Calculated properties

Crystal; Symmetry; System; Theory; Mean electron mass [electron masses]
In2SSe; #160; isolated sheet, 4 layers thick; DFT-LDA; 0.15
α-Cl2Mg; -; -; WC; 0.37
SnGeS2Se2; Pm; -; r2SCAN+rVV10; 0.41
Sc3Al2N5; C2/m; -; DFT (PBEsol); 0.31
calcium aluminum gallium oxide (Ca2Al7GaO14); #1; -; DFT (PBE); 0.43
AsLi4P3Zn4; #215; -; DFT (PBE); 0.26
As3SbSc4Se8Te4; #160; -; PBE+D3(BJ); 0.63
Mg2HgZnTe4; R3m; -; RPBE; 0.10